Simulation summary

According to the study of a defect in HSE06 (with r2SCAN's lattice and size correction), a zirconium atom occupying an aluminum lattice site in BiAl₂As [No. 122] has a defect's deepest level by HSE06, from the nearer band edge of 0.48 eV and a Zr's donor level below the conduction-band bottom, by HSE06 of 0.48 eV.

According to a hydrogen-like model (on r2SCAN's band mass), a strontium atom occupying a sodium lattice site in IrCaNaH₆ [No. 216] (remark: a hydrogen-like estimate) has a defect's deepest level by HSE06, from the nearer band edge of 0.11 eV and a dopant donor level below the conduction-band bottom, by HSE06 of 0.11 eV.

At the the study of a defect in HSE06 (with r2SCAN+rVV10's lattice and size correction) level, interstitial Co in Ag2HgSiSe4 [I-42m] shows a defect's deepest level by HSE06, from the nearer band edge of 0.25 eV.

At the a hydrogen-like model (on r2SCAN's band mass) level, an aluminum atom occupying a magnesium lattice site in ordered Mg₀.₅Zn₀.₅O [No. 156] (remark: a hydrogen-like estimate) shows a defect's deepest level by HSE06, from the nearer band edge of 0.08 eV and a Al's donor level below the conduction-band bottom, by HSE06 of 0.08 eV.

According to the study of a defect in HSE06 (with r2SCAN's lattice and size correction), a calcium atom occupying a sodium lattice site in IrBaNaH₆ [No. 216] has a defect's deepest level by HSE06, from the nearer band edge of 0.21 eV and a dopant donor level below the conduction-band bottom, by HSE06 of 0.21 eV.

At the the study of a defect in HSE06 (with r2SCAN's lattice and size correction) level, the aluminum interstitial in monoclinic Nb₂SrO₆ shows a defect's deepest level by HSE06, from the nearer band edge of 0.76 eV.